DFT-r2SCAN run on Σ25 (430)[001] symmetric tilt grain boundary in diamond-cubic Si (remark: not checked against measurements) finished: work of cleaving the perfect crystal on the boundary's planes = 3.39 J/m²
scalar-relativistic r²SCAN run on an isolated pair of neutral Xe and Tl atoms, lowest electronic state found, relative to the separate atoms (remark: not checked against measurements; lacks spin-orbit coupling, which matters here) finished: interaction energy (3.25 Å apart) = 0.032 eV, interaction energy (3.5 Å apart) = -0.037 eV
ωB97M-V/SMD//B3LYP-D4 run on second TS of F⁻-induced Ge–Sn bond scission in aqueous GeH3-SnH3 (a molecular model of GeSn), 3 further explicit waters, etchant at 1 mol/L, direct path with no adduct; at this point: H transfer finished: intrinsic atomic orbital charge on the central Ge = 0.83 e, intrinsic atomic orbital charge on the leaving Sn = 0.20 e
rev-vdW-DF2//r²SCAN+rVV10 run on SiOCH-like methylated a-SiO2 (2.8 Si-CH3/nm², 1.4 OH/nm²) after MoOCl4 has reacted with surface O-H to give surface O-MoOCl3 and release HCl, reaction MoOCl3* + H2 → MoHOCl2* + HCl, 1.45 nm² cell (remark: not checked against measurements; one patch of a glass that a learned potential made; the reference surface relaxed to a lower form; the slab may have a lower form) finished: activation barrier (from the adsorbed state) = 1.20 eV, transition-state energy (relative to the separated reactants) = 1.12 eV, reaction energy (from the separated reactants to the adsorbed products) = 0.65 eV, reaction energy (from the separated reactants to the separated products) = 0.83 eV, desorption energy of the gaseous product = 0.18 eV